Compound; Space group; Case; Theory; Remark; Result
trigonal SrZnSbH; P3m1, #156; -; DFT-LDA; -; theoretical bandgap energy 1.12 eV
trigonal VInAsF6; P3, #143; at the lattice parameters of VInSbF6; r²SCAN; doubtful: two programs disagree under PBEsol; "average nearest-neighbor distance ⟨dNN⟩ 1.959 Å; mean bond length between the As site and its 3 nearest neighbours 1.812 Å"
rhombohedral Rb2AuF; R-3m, #166; -; WC; -; theoretical minimum direct energy gap 2.476 eV
tetragonal Al2SbBi; I-42d, #122; -; MACE-MPA-0 (machine-learned potential); -; formation energy from the elements -0.05 eV per atom